{"compound": "TaMoN2", "space_group": "Pmm2, #25", "system": "ordered Pmm2 structure with 33% unlike-atom pairs", "method": "DFT-PBEsol", "volume per atom [Å³ per atom]": 10.3}